Sr2Ca2AsBiO (space group No. 107), under biaxial strain of +3% in the (110) plane by HSE06 hybrid DFT (remark: doubtful) => imaginary refractive index (589 nm) 0.194
Ga3AgSr (space group No. 107) by r2SCAN meta-GGA => average DOS within approximately ±0.2 eV of the Fermi level 0.325 states/eV per atom
C10H6N2O4 (space group No. 2), 1.5 GPa by optPBE-vdW => calculated VBM–CBM gap 1.84 eV
MoScN2 (space group No. 166) by PET-OMAD-S (machine-learned potential) => single-crystal elastic constant C44 196.1 GPa, polycrystalline Poisson's ratio ν (Hill average) 0.259, polycrystalline P-wave velocity 8.437 km s⁻¹, S-wave velocity of the polycrystalline material 4.811 km s⁻¹, Debye characteristic temperature from elastic data 732.6 K